AlN (space group P63mc), ordered alloy with Te on 1 of 8 N sites, wurtzite structure, neutral Al8N7Te cell of symmetry P3m1, in tension along [0001], other stresses relaxed
functional: DFT (r2SCAN)
bond distance r_Al–N (bond with the largest elongation, ε_tensile = 0%): 1.993 angstrom
bond distance r_Al–N (bond with the largest elongation, ε_tensile = 1%): 2.012 angstrom
bond distance r_Al–N (bond with the largest elongation, ε_tensile = 2.5%): 2.043 angstrom
bond distance r_Al–N (bond with the largest elongation, ε_tensile = 5%): 2.118 angstrom
bond distance r_Al–N (bond with the largest elongation, ε_tensile = 6.2%): 2.174 angstrom
bond distance r_Al–N (bond with the largest elongation, ε_tensile = 7.5%): 2.232 angstrom